DFT results

LDA on r2SCAN+rVV10 geometries gives a free-standing (-111) film of 6 cation layers cut from monoclinic (P21/c) Hf0.5Zr0.5O2 (Hf and Zr in alternate planes, bare, doped with 1 Be for Hf and 1 O vacancy per 44 Å² cell, dopants in the outermost cation layer) (remark: the same calculation in r2SCAN+rVV10 missed its lab check) a Be segregation energy relative to the film center, negative when favorable of -2.067 eV per Be.